First-principles data

At the hybrid DFT (HSE06) level, SnHgAg2Te4 (space group I-42m) (remark: doubtful: it includes the strain energy of another functional's geometry) shows a formation energy per atom of -0.2 eV per atom.
According to LDA+SOC, Na3SbS4 (space group P-43m) (remark: doubtful: it includes the strain energy of another functional's geometry) has a formation energy per atom of -0.7 eV per atom.
According to DFT-LDA, AlGa2AuBa (space group I-4m2) has a formation energy per atom of -0.5 eV per atom.
According to rev-vdW-DF2, CdHg3Se2STe (space group Cm) has a formation energy per atom of -0.2 eV per atom.
According to MACE-MPA-0 (machine-learned potential), Pb5Sn3Rh4 (space group P-43m) has a formation energy per atom of -0.2 eV per atom.
According to DFT (r2SCAN), DyWO4 (space group Cmmm) has a formation energy per atom of -2.8 eV per atom.
According to DFT (PBEsol), BaHSI (space group P63mc) has a formation energy per atom of -1.4 eV per atom.
At the hybrid DFT (HSE06) level, AlPd2Mg2 (space group Immm) (remark: doubtful: it includes the strain energy of another functional's geometry) shows a formation energy per atom of -0.8 eV per atom.
According to DFT (PBEsol), Al2Co (space group P4/mmm) has a formation energy per atom of -0.4 eV per atom.
At the RPA@r²SCAN level, Ir2HfLa (space group P4/mmm) shows a formation energy per atom of -0.7 eV per atom.
At the RPA@r²SCAN level, Al2ZnMo (space group I-4m2) shows a formation energy per atom of -0.3 eV per atom.
According to BEEF-vdW, Cu2PdSc2 (space group I4/mmm) has a formation energy per atom of -0.5 eV per atom.
According to hybrid DFT (HSE06), RhGaLi2O4 (space group P2/m) has a formation energy per atom of -1.7 eV per atom.
At the DFT-LDA level, Au3Rh (space group Pm-3m) shows a formation energy per atom of 0.2 eV per atom.
At the DFT (r2SCAN) level, PdAuNb (space group Cmme) shows a formation energy per atom of -0.2 eV per atom.
According to GAM, AlCuPt2 (space group I4/mmm) has a formation energy per atom of -0.6 eV per atom.
At the DFT (r2SCAN) level, Ba2SiTe4 (space group P21/m) shows a formation energy per atom of -1.3 eV per atom.
According to PBEsol+D3(BJ), LiKSO4 (space group F-43m) has a formation energy per atom of -2.0 eV per atom.
At the DFT (r2SCAN) level, HfAg2BaSe2S2 (space group C2) shows a formation energy per atom of -1.3 eV per atom.
According to BEEF-vdW, Hf3Se4Te2 (space group P-3m1) has a formation energy per atom of -1.1 eV per atom.
At the DFT (PBEsol) level, Ru5IrNi3 (space group P31m) shows a formation energy per atom of 0.1 eV per atom.
At the PET-OMAD-S (machine-learned potential) level, CuAgInPd (space group P4mm) shows a formation energy per atom of -0.1 eV per atom.
At the PET-OMAD-S (machine-learned potential) level, W3TaTi2 (space group Cmmm) shows a formation energy per atom of 0.0 eV per atom.
At the RPA@r²SCAN level, PdNbTiHf (space group P4mm) shows a formation energy per atom of -0.3 eV per atom.
According to hybrid DFT (HSE06), ordered PtGe0.5Si0.5 (space group Fm-3m) (remark: doubtful: it includes the strain energy of another functional's geometry) has a formation energy per atom of -0.2 eV per atom.
According to DFT-LDA, TiO2(B) (remark: doubtful: it includes the strain energy of another functional's geometry) has a formation energy per atom of -3.4 eV per atom. Experiment gives TiO2 (phase not stated) a formation enthalpy of -944.7 kJ/mol (298 K).
According to DFT (PBEsol), K2CdBr3Cl (space group Cm) has a formation energy per atom of -1.5 eV per atom.
According to vdW-DF3-opt2, ordered Rb0.5K0.5ZnP (space group P-3m1) has a formation energy per atom of -0.5 eV per atom.
According to DFT (PBEsol), TeO3 (space group P6322) (remark: doubtful: two programs disagree under PBEsol) has a formation energy per atom of -0.9 eV per atom. In experiments on TeO3 (R-3c), the formation enthalpy is -352 kJ/mol.
At the r²SCAN+D3(BJ)+SOC level, ZrIrP (space group F-43m) shows a formation energy per atom of -1.1 eV per atom.
At the PET-OMAD-S (machine-learned potential) level, GeSi3C3Sn (space group R3m) shows a formation energy per atom of 0.3 eV per atom.
According to r²SCAN+SOC, InBY4Sb6 (space group Cm) has a formation energy per atom of -0.5 eV per atom.